First-principles data

Q: What does r2SCAN on r2SCAN+rVV10 geometries give for the reaction Si-C + NH3 → Si-NH2 + H-C of one molecule with one Si-C bond in hydrogenated amorphous SiC with 42 atomic percent hydrogen (simulated as Si40C44H60) (average of 3 typical bonds) (remark: barely checked against measurements; the glass is a bond-switching model; probably about 0.2 eV too low, to judge by coupled cluster on molecules)?
A: The reaction barrier measured from the free molecule and the empty glass is 3.93 eV and the energy barrier relative to the most stable pre-reaction complex at the bond is 3.18 eV.

Q: What does r2SCAN+rVV10//rev-vdW-DF2 give for HCOOH adsorbed on Rh(111) already carrying 6.0 CO adsorbates per square nanometre (slab area 1.01 × 10⁻¹⁴ cm² per cell) (remark: the same calculation in rev-vdW-DF2 missed its lab check on clean surfaces; the slab's lower magnetic state isn't used)?
A: The adsorption energy E_ads (negative = bound) is -1.22 eV.

Q: What does harmonic transition-state theory on optB88-vdW//rev-vdW-DF2 give for the reaction Ru(cymene)* + O* → Ru(cyclo[C(C(CH3)2)CHCHC(CH3)CHCH])* + OH* on Ru(0001) (cymene: p-cymene) (remark: the same calculation in rev-vdW-DF2 missed its lab check on barriers; the barrier may be too low, as DFT didn't follow the whole path)?
A: The log10 of the forward rate constant in site⁻¹ s⁻¹ at 200 °C and unit coverages is -0.8, the log10 of the forward rate constant in site⁻¹ s⁻¹ at 300 °C and unit coverages is 1.6, the log10 of the forward rate constant in site⁻¹ s⁻¹ at 400 °C and unit coverages is 3.3 and the base-10 logarithm of the per-site reverse rate constant in s⁻¹ at 300 °C and unit coverages is 5.3.

Q: What does r2SCAN give for wurtzite-structure GaN with an overall cation-site Sc fraction of 33.3% and the dopants filling adjacent cation layers along c in turn (homogeneous ferroelectric switching via the layered hexagonal (h-BN-like) state, Ga32Sc16N48 supercell, zero external stress) (remark: the same calculation in r2SCAN+rVV10 missed its lab check; real films switch at far lower fields)?
A: The Ec,int from the path's maximum slope, forward direction is 29.4 MV/cm and the intrinsic coercive field for backward switching, from the steepest slope of the energy path is 26.9 MV/cm.

Q: What does RPBE//r2SCAN+rVV10 give for the reaction SiH4(g) + H* → SiH3* + H2(g) (exchange with a surface group; the molecule's Si atom gives one of its own H atoms to the leaving group, and takes the surface's) at a surface Si atom on hydrogen-terminated Si(001)-2×1 surface, in-plane strain +1.5% (positive = tensile) (slab model with a 2.44 nm² lateral cell) (remark: not checked against measurements)?
A: The adsorption energy before reaction, E(adsorbed) − E(separated) is 0.17 eV, the overall reaction energy, from separated reactants to separated products is 0.01 eV, the E_rxn with the gaseous product still adsorbed, relative to the separated reactants is 0.07 eV and the desorption energy of the gas-phase product is -0.06 eV.

Q: What does r2SCAN give for the (32-51) twin boundary in WC-type MoP (remark: not checked against measurements)?
A: The work of separation W_sep to relaxed, clean crystal surfaces is 3.17 J m-2 and the perfect-crystal cleavage energy for the planes of the boundary is 5.06 J m-2.

Q: What does HSE06//r2SCAN+rVV10 give for a rearranged form of bare β-Ga2O3(010), after replacing 2.9 O per nm² by S (periodic surface cell, 1.37 nm² in area)?
A: The E_VBM − E_vac for the upper half of the slab is -7.41 eV and the LUMO energy of the top half of the slab with respect to the vacuum level is -4.16 eV.

Task: estimate the ωB97M-V/C-PCM//B3LYP-D4 result for the aqueous cleavage of the Ge-O bond of Ge(OH)3-OH by H2O2 (keeping its O-O bond) (3 further explicit waters, etchant at 1 mol/L, associative path) (remark: this method missed its lab check; the change with temperature is unreliable).
Answer: log₁₀(k_TST/s⁻¹) per bond (80 °C, [etchant] = 1 M) 1.0

Task: estimate the scalar-relativistic PBE0 result for a neutral Li atom interacting with a neutral Cr atom in vacuum (lowest-energy state found, separate α and β spatial orbitals) (remark: unlike r2SCAN's).
Answer: number of excess majority-spin electrons at a distance of 0.25 Å 1

Task: estimate the ωB97M-V//ωB97X-D3(BJ) result for the gas-phase dissociative electron attachment e⁻ + SbHBr2 → SbHBr⁻ + Br (remark: not checked against measurements).
Answer: thermochemical threshold Eth(0 K) 0.92 eV

Task: estimate the ωB97X-D3(BJ) result for gaseous Hdmamp⁺ (doublet, cation of: 1-dimethylamino-2-methyl-2-propanol).
Answer: minimum bond length d_min(C–H) 1.095 angstrom, greatest internuclear distance among the carbon–hydrogen bonds 1.105 angstrom, C–N bond length 1.444 angstrom, minimum C-C bond length 1.529 angstrom, longest C–C bond 1.562 angstrom and C–O bond length 1.425 angstrom

Q: What does LDA give for wurtzite-structure AlN with an overall cation-site Y fraction of 8.33% and the dopants filling adjacent cation layers along c in turn (variable-cell relaxation to zero stress, Al44Y4N48 supercell)?
A: The c-axis longitudinal acoustic velocity with piezoelectric stiffening is 9.92 km s⁻¹.

Q: What does r2SCAN give for an O atom (of a hydroxyl; neighbours In at 2.24 Å (which has 6 O), In at 2.27 Å (6 O), In at 2.33 Å (6 O); H at 1.007 Å; 1.01 Å from the defect) at interstitial H (charge +1; as a hydroxyl; nearest metals Zn at 2.2 Å, In at 2.5 Å, In at 2.5 Å, Zn at 2.7 Å and In at 2.8 Å) in amorphous In-Zn oxide (In:Zn = 5:1) (remark: not checked against measurements; a learned potential made the glass; without the cell's charged background, about 0.2 eV higher per unit of positive charge; with the core hole its sign may differ)?
A: The O 1s binding energy shift in the initial-state approximation, relative to the O mean in the pristine film is 0.61 eV and the defect-induced initial-state shift in the O 1s binding energy of the same atom is 0.98 eV.

Q: What does r2SCAN give for a Ga atom (bonded to 6 O; to 5 O without the defect; 2.81 Å from the defect) at interstitial H (charge -1; as a hydroxyl; nearest metals Ga at 2.3 Å, Ga at 2.4 Å, In at 2.6 Å, Ga at 2.8 Å and Ga at 3.0 Å) in amorphous In-Ga-O with In:Ga = 1:5 (remark: such values missed their lab check; a learned potential made the glass; metals trap two of the electrons, and in HSE06 such forms are almost never as stable as charge +1)?
A: The quadrupole interaction constant C_Q of the ⁷¹Ga nucleus is 14.8 MHz and the η (EFG) is 0.27.

Task: estimate the r2SCAN result for fluorite-type PtSn2 in Fm-3m (r2SCAN structure).
Answer: mean Fermi velocity vF 10.4 ×10⁵ m/s

Task: estimate the rev-vdW-DF2 result for C2H6 adsorbed on Al/Ir-terminated IrAl(110) (remark: this method missed its lab check).
Answer: adsorption energy E_ads (negative = bound) -0.22 eV and formation energy relative to CH4(g) and H2(g) 0.49 eV

Q: What does transition-state theory on ωB97M-V//PBE0-D3(BJ) give for the gas-phase reaction SeBr2 + NH3 → SeBr(NH2) + HBr (remark: not checked against measurements; the barrier from the reactants' complex may be much higher)?
A: The log10 of the pseudo-first-order rate coefficient (s⁻¹) at 200 °C under 100 Pa of the co-reactant is -1.5, the log10 of the pseudo-first-order rate coefficient (s⁻¹) at 300 °C under 100 Pa of the co-reactant is -0.8 and the log10 of the pseudo-first-order rate coefficient (s⁻¹) at 400 °C under 100 Pa of the co-reactant is -0.4.

Task: estimate the CCSD(T)//ωB97X-D3(BJ) result for the gas-phase ion-pair formation e⁻ + Co(OH)2 → Co(OH)⁺ + OH⁻ + e⁻ (remark: not checked against measurements).
Answer: thermochemical threshold Eth(0 K) 10.67 eV

Q: What does RPBE on rescaled rev-vdW-DF2 geometries give for one Sb atom filling a single Co vacancy 0.7 Å beneath the Si-terminated (111) facet of CoSi2 (Sb shifts off the site during geometry optimization) (remark: the same calculation in rev-vdW-DF2 missed its lab check on pure metals; the thin clean slab is slightly more stable with its upper planes slid)?
A: The E_sub (Sb from SbH3(g) − 3/2 H2(g), Co to FM bulk Co) is 0.02 eV.

Q: What does r2SCAN give for a Ga atom (bonded to 4 O; 3.86 Å from the defect) at interstitial H (charge -1; as H on metal; nearest metals Ga at 1.6 Å, Zn at 3.0 Å, In at 3.0 Å, Zn at 3.1 Å and Ga at 3.2 Å) in a-InGaZnO4 (cooling rate 270 K/ps) (remark: such values missed their lab check; a learned potential made the glass; usually not the lowest form at this charge; includes a lasting rearrangement of the glass; the sign means little, as η is near 1)?
A: The quadrupole interaction constant C_Q of the ⁷¹Ga nucleus is -18.4 MHz and the η (EFG) is 0.97.

Task: estimate the r2SCAN+rVV10 result for an unsupported (111) nanosheet comprising 5 cationic layers of orthorhombic Pca21-HfO2 (P along c, 1 Cl⁻ added to the P+ surface and 1 H⁺ to the P− surface per 45 Å²) (remark: not checked against measurements).
Answer: mean cation–anion bond length in cation layer 1 (numbered from the positively polarized face) 2.151 angstrom, mean cation–anion bond length in cation layer 2 (numbered from the positively polarized face) 2.131 angstrom, mean cation–anion bond length in cation layer 3 (numbered from the positively polarized face) 2.131 angstrom, mean cation–anion bond length in cation layer 4 (numbered from the positively polarized face) 2.130 angstrom and mean cation–anion bond length in cation layer 5 (numbered from the positively polarized face) 2.109 angstrom

Q: What does r2SCAN ΔSCF on r2SCAN+rVV10 geometries give for a C atom (bonded to H and 2 C; C-C 1.37 to 1.41 Å) of intact adsorbed pyrrole on dried a-SiO2 slab with a free OH coverage of 1.4 nm⁻² and strained Si exposed at the surface (surface concentration Γ = 0.69 nm⁻²) (remark: not checked against measurements; one small patch, and a learned potential made the glass; the surface is metastable, as it has a lower form)?
A: The core-level C 1s binding-energy shift (relative to C bonded to H and 2 C in gaseous pyrrole) is 1.51 eV, the initial-state part of the C 1s shift (relative to C bonded to H and 2 C in gaseous pyrrole) is 2.36 eV and the final-state (screening) part of the C 1s shift (relative to C bonded to H and 2 C in gaseous pyrrole) is -0.85 eV.

Q: What does ωB97M-V//ωB97X-D3(BJ) give for the gas-phase dissociative ionization e⁻ + SnH3(NMe2) → SnH2(NMe2) + H⁺ + 2 e⁻ (remark: not checked against measurements)?
A: The thermochemical threshold Eth(0 K) is 16.45 eV.

Task: estimate the RPBE//r2SCAN+rVV10 result for the reaction O(surface) + 2 HBr(g) → 2 Br(surface) + H2O(g) on initially clean rutile TiO2(110) with 1.7 O atoms per nm² each replaced by 2 Br atoms (periodic surface cell, 1.15 nm² in area) (remark: not checked against measurements; a rebuilt layer, which a real surface needn't reach; sensitive to the slab's thickness).
Answer: average ΔE of reaction over the coverage range from zero to the present coverage -0.38 eV and average ΔE of reaction over the coverage range from 0.9 per nm² to the present coverage -0.26 eV